r2SCAN+rVV10 gives the reaction NH3 → NH2* + H* (dissociative adsorption) on Ni(111) clean surface (surface supercell of 0.83 nm²) a zero-point vibrational contribution to the activation energy out of the adsorbed precursor state of -0.18 eV, a zero-point vibrational energy (ZPVE) correction to the TS energy, relative to the separated reactants of -0.08 eV, a zero-point vibrational energy (ZPVE) correction to the adsorption energy of the reactant before it reacts of 0.10 eV and a zero-point energy correction to the reaction energy from the separated reactants to the product of -0.04 eV.

r2SCAN+rVV10 gives the etch step *Al + *OH + HI(g) → *Al-I + H2O(g) (HI turning OH into H2O) on hydroxylated α-Al2O3(0001), with 5.1 terminal OH and 5.1 bridging OH per nm² (1.37 nm² cell) (remark: the saddle covers only a later part of the step; the saddle may be that of another motion) a zero-point correction to the activation barrier (from the start of the path) of 0.01 eV and a zero-point vibrational energy (ZPVE) contribution to the transition state energy relative to isolated reactants of 0.16 eV.

r2SCAN+rVV10 gives the reaction N-H* + Zr(OMe)4 → N-Zr(OMe)3* + MeOH (first ligand exchange) on β-Si3N4(0001) (NH2: 6.0/nm², NH: 6.0/nm²) (simulation cell of area 1.50 nm²) a ZPVE correction to ΔE‡ referenced to the adsorbed reactants of -0.11 eV, a ZPE contribution to the barrier height measured from the separated reactants of -0.08 eV, a ΔZPE of adsorption prior to reaction of 0.03 eV and a zero-point energy correction to the reaction energy (separated reactants to separated products) of -0.03 eV.

r2SCAN+rVV10 gives the reaction O-AlMe(OiPr)* + H2O2 → O-Al(OMe)(OiPr)* + H2O (oxidant's insertion; following O-H* + AlMe2(OiPr) → O-AlMe(OiPr)* + CH4; the grafted Al is bonded to one O and one OH of the surface) on α-cristobalite SiO2(101) slab with 4.9 single Si–OH groups per square nanometer of surface (simulation cell of area 1.63 nm²) a ZPVE correction to ΔE‡ referenced to the adsorbed reactants of -0.14 eV, a ZPE contribution to the barrier height measured from the separated reactants of -0.06 eV, a ΔZPE of adsorption prior to reaction of 0.08 eV and a zero-point energy correction to the reaction energy (separated reactants to separated products) of 0.03 eV.